1. β-Si₃N₄ (0001) with surface densities of 6.0 nm⁻² for NH₂ and 6.0 nm⁻² for NH, B atom (in BCl2H5HfN3; bonded to 2 N and 2 Cl) of the adsorbed product of the step Hf-N-H* + BCl3 → Hf-N-BCl2* + HCl (earlier: HfCl4 binds at N-H and loses Cl as HCl, then NH3 replaces the grafted group's Cl with NH2, releasing HCl (three times)), surface concentration Γ = 0.67 nm⁻²: r2SCAN+rVV10 (remark: the product may have lower forms) distance from B to its nearest bonded N neighbour 1.46 Å, longest B–N bond length 1.56 Å, distance from B to its nearest bonded Cl neighbour 1.87 Å, longest B–Cl bond length 2.02 Å, height along the surface normal, measured from the adsorbate-free slab's topmost heavy atom 2.5 Å